{"formula": "Pd3PtAg2S6", "sg": "No. 164", "xc": "PBEsol+DMFT", "maximum PM-phase persistent d-shell moment [μB]": 0.000, "max. d-shell μ_inst [μB]": 0.862}
{"formula": "TiPt2S6", "sg": "No. 12", "xc": "DFT (r2SCAN)", "remark": "doubtful: it includes the strain energy of another functional's geometry", "formation energy from the elements [eV per atom]": -0.78}
{"formula": "SnMoTe4", "sg": "No. 8", "xc": "DFT-LDA", "formation energy from the elements [eV per atom]": -0.07}
{"formula": "MoRhPt", "sg": "No. 107", "xc": "OFR2", "electronic DOS in a window of about ±0.2 eV centered on the Fermi energy [states/eV per atom]": 0.787, "mean Fermi speed [10⁵ m/s]": 4.956}
{"formula": "B2 PdAl", "sg": "No. 221", "xc": "TM", "V/N [Å³ per atom]": 14.1}
{"formula": "rock-salt MgO", "case": "+1.5% shear deformation between [001] and [110]", "observed": "unstrained MgO (Fm-3m): refractive index = 1.7 (infrared material)", "xc": "HSE06+BSE", "index of refraction n at a wavelength of 589 nm accounting for electron-hole attraction": 1.853}
{"formula": "Ca2AuAs", "sg": "No. 225", "xc": "DFT (r2SCAN)", "lowest Γ-point phonon frequency excluding acoustic modes (imaginary reported as negative) [cm⁻¹]": 65.87, "isotropic average of the lattice thermal conductivity tensor at 300 K [W/(m K)]": 1.443, "directionally averaged lattice thermal conductivity at 300 K without isotope scattering [W/(m K)]": 1.446}
{"formula": "ordered Mg0.75Cd0.25O", "sg": "No. 47", "xc": "DFT (r2SCAN)", "calculated minimum direct band gap [eV]": 3.463}
{"formula": "BaBi2Al2O7", "sg": "No. 155", "case": "-0.75% equibiaxial strain in (0001)", "xc": "AM05", "V/N [Å³ per atom]": 17.9}
{"formula": "CdHgS2", "sg": "P3m1", "case": "+2.4% biaxial strain in the (0001) plane", "xc": "PET-OMat-S (machine-learned potential)", "V/N [Å³ per atom]": 27.3}
{"formula": "ZrNiAl", "sg": "P63/mmc", "xc": "EAM (force field)", "V/N [Å³ per atom]": 16.7}
{"formula": "Zn4SiGe3N8", "sg": "No. 1", "xc": "DFT (PBEsol)", "speed of sound (longitudinal, polycrystalline) [km/s]": 7.457, "shear sound speed (polycrystalline) [km/s]": 4.199, "Debye temperature Θ_D from the average sound velocity [K]": 624.6}
{"formula": "Ti4InSnC2", "sg": "No. 187", "case": "in the unit cell of Ti4InAlC2", "xc": "DFT (PBEsol)", "electronic DOS in a window of about ±0.2 eV centered on the Fermi energy [states/eV per atom]": 0.376}
{"formula": "NaMg2AlS4", "sg": "No. 121", "xc": "PET-MAD-S 1.6 (machine-learned potential)", "G_VRH [GPa]": 18.42, "VRH-averaged elastic modulus E [GPa]": 49.38, "second-order elastic constant C11 [GPa]": 79.29, "second-order elastic constant C12 [GPa]": 40.67, "second-order elastic constant C13 [GPa]": 45.80, "second-order elastic constant C33 [GPa]": 52.23}
{"formula": "B3PAsSb", "sg": "No. 44", "xc": "vdW-DF", "directionally averaged hole effective mass (harmonic mean) [mₑ]": 0.243, "G_VRH [GPa]": 108.3, "VRH-averaged elastic modulus E [GPa]": 245.8, "VRH Poisson's ratio": 0.135, "Vickers hardness H_V from an empirical formula [GPa]": 16.35}
{"formula": "InGaS2Se", "sg": "No. 36", "case": "under uniaxial strain of -1.5% in the [010] direction", "xc": "evGW@r2SCAN", "calculated minimum direct band gap [eV]": 2.881}
{"formula": "Mg2V2O7", "sg": "C2/m", "xc": "DFT (PBEsol)", "remark": "doubtful", "electron effective mass m* [mₑ]": 2.24}
{"formula": "Li3PTeSe3", "sg": "No. 8", "xc": "DFT (PBEsol)", "remark": "without LO-TO splitting", "highest phonon wavenumber at q = 0 (without LO–TO splitting) [cm⁻¹]": 423}
{"formula": "BaTiN2", "sg": "No. 122", "xc": "DFT (PBEsol)", "Debye temperature Θ_D from the average sound velocity [K]": 333.0}
{"formula": "SiPdGe", "sg": "No. 189", "xc": "DFT (r2SCAN)", "formation energy from the elements [eV per atom]": 0.10}
{"formula": "BeZn3S4", "sg": "P-43m", "case": "-0.8% uniaxial strain along [001]", "xc": "DFT-LDA", "calculated bandgap [eV]": 2.83}
{"formula": "Ba2LaTaO6", "sg": "C2/m", "case": "-3% biaxial strain in the (001) plane, other dimensions held", "xc": "evGW0@r2SCAN", "calculated minimum direct band gap [eV]": 5.566}
{"formula": "Cd4SSe2Te", "sg": "Amm2", "xc": "DFT (r2SCAN)", "electron effective mass m* [mₑ]": 0.10}
{"formula": "Be2GeTiP4", "sg": "I-4", "xc": "LAK", "remark": "doubtful: it includes the strain energy of another functional's geometry", "formation energy from the elements [eV per atom]": -0.35}